DFT results

ordered Sn0.5Si0.5O2 [I-4] was studied in HSE06 hybrid DFT, where its computed energy band gap equals 5.2 eV. W2SnS3Se3 [Cm] ((001) plane strained biaxially by -0.8%) was studied in rVV10, where its elastic strain energy equals 0.993 meV per atom and its ⟨σ_∥⟩ (tension positive) equals -0.924 GPa. Re4S3Se5 [P3m1] (on the lattice of W4S3Se5) was studied in r2SCAN+D3(BJ), where its D(E) averaged from about 0.4 eV below to about 0.4 eV above E_F equals 0.651 states/eV per atom, its spin polarisation in the vicinity of the Fermi level equals 49.64 % and its highest spin moment of any atom equals 0.723 Bohr magnetons. Y2SiS [I4_1/amd] was studied in WC, where its D(E) averaged from about 0.2 eV below to about 0.2 eV above E_F equals 0.226 states/eV per atom. Cs2TiBr5I [I4mm] was studied in r2SCAN+rVV10, where its mean atomic volume equals 35 A^3/atom. Within SevenNet-0 (machine-learned potential), CaSWO6 [P3] is found to have a C44 of 13.28 GPa, a ν (Hill average) of 0.399, an isotropic aggregate V_P of 3.643 km/s, a S-wave velocity of the polycrystalline material of 1.494 km/s and a θ_D from the mean sound velocity of 206.9 K. KSrRhH6 [F-43m] (+2% biaxial strain in the (110) plane) was studied in r2SCAN meta-GGA, where its elastic strain energy equals 2.195 meV per atom and its ⟨σ_∥⟩ (tension positive) equals 1.333 GPa. VPt3 [Pm-3m] (uniaxial strain ∥ [001]: +3%, transverse dimensions constant) was studied in CHGNet 0.3.0 (machine-learned potential), where its lowest Γ-point phonon frequency excluding acoustic modes (imaginary reported as negative) equals 33.67 cm-1. Within vdW-DF-cx, V2AuCu [P4/mmm] (remark: doubtful: it includes the strain energy of another functional's geometry) is found to have a formation energy per atom of 0.1 eV atom⁻¹. Within MACE-MPA-0 (machine-learned potential), cubic spinel MgV2O4 ((001) plane strained biaxially by +2%) (remark: not the ground state) is found to have an elastic strain energy of 5.431 meV per atom and a ⟨σ_∥⟩ (tension positive) of 3.791 GPa. Within GGA-PBEsol, TiGeO4 [I-4m2] is found to have a computed energy band gap of 2.5 eV. Cd2SnPbPAs3 [P1] was studied in GGA-PBEsol, where its ρ_calc equals 5.996 g/cm³, its mean distance to the closest neighbouring atom equals 2.582 Å, its a equals 6.062 Å, its unit cell dimension b equals 6.101 Å, its length of lattice vector c equals 7.398 Å and its average of the 4 shortest interatomic distances from the As site equals 2.651 Å. Within MACE-MPA-0 (machine-learned potential), MoAlSb [I4mm] is found to have a mean atomic volume of 17 A^3/atom. chalcopyrite zinc silicon nitride was studied in TASK, where its conduction-band effective mass equals 0.36 m_0. Within GGA-PBEsol, Y2O3 (yttrium sesquioxide) [C2/m] is found to have a static k value of 20. In the lab, Y2O3 (Ia-3) shows a static permittivity of 15 (gate dielectric). BaMg2Zn2 [Cmmm] was studied in HSE12s (remark: without LO-TO splitting), where its highest-frequency Γ mode without LO–TO splitting equals 202 cm-1. wurtzite zinc telluride (+3.38% [1-100]/[11-20] shear strain) was studied in r2SCAN meta-GGA, where its elastic strain energy equals 2.510 meV per atom and its shear stress component equals 0.834 GPa. Li2SnO3 (lithium metastannate) [Cmmm] (-1.2% [100] uniaxial strain) was studied in HSE06 hybrid DFT, where its a equals 4.097 Å, its unit cell dimension b equals 9.565 Å, its length of lattice vector c equals 3.138 Å, its ρ_calc equals 4.876 g/cm³, its mean distance to the closest neighbouring atom equals 1.974 Å and its shortest O–neighbor distance in the first coordination shell equals 1.937 Å. Experimentally, unstrained Li2SnO3 (β, C2/c) has a density of 4.98 g/cm³ (single crystal, X-ray density, X-ray diffraction). Mg2PdGa3 [Pmm2] was studied in r2SCAN meta-GGA, where its computed energy band gap equals 0.0 eV. Within DFT-LDA, ordered Cd0.5Hg0.5Sn0.5Si0.5Bi2 [I-4] is found to have a mean atomic volume of 34 A^3/atom. Within GGA-PBEsol, SrScSb [P4/nmm] is found to have a D(E) averaged from about 0.2 eV below to about 0.2 eV above E_F of 1.320 states/eV per atom, a polycrystalline shear modulus in the Voigt-Reuss-Hill approximation of 26.80 GPa, a Hill-averaged Young's modulus of 66.49 GPa, a C11 of 79.67 GPa, a C12 of 30.31 GPa and a C13 of 25.76 GPa. SrPtSb [P6_3/mmc] was studied in r2SCAN meta-GGA, where its D(E) averaged from about 0.2 eV below to about 0.2 eV above E_F equals 0.695 states/eV per atom, its free-carrier plasma energy averaged over all directions equals 4.658 eV, its basal-plane Drude plasma energy ħω_p equals 5.582 eV, its unscreened plasma frequency along c equals 1.670 eV, its direction-averaged resistivity scaling figure of merit (ρ_0λ) equals 15.63 10⁻¹⁶ Ω m² and its in-plane ρ_0 × λ (⊥ c) equals 11.39 10⁻¹⁶ Ω m². Within GGA-PBEsol, Rb2TeCl6 [I4/m] is found to have a ⟨ε_∞⟩ of 3.380, an orientationally averaged refractive index in the long-wavelength limit of 1.838 and a signed birefringence (n_ε − n_ω) of -0.001. In experiments on Rb2TeCl6 (K2PtCl6 type, Fm-3m), the refractive index is 1.867 (at 589 nm). Within r2SCAN+SOC, V4C2AsSe [P-6m2] (same cell size and shape as Ti4C2AsSe) is found to have a D(E) averaged from about 0.2 eV below to about 0.2 eV above E_F of 0.787 states/eV per atom.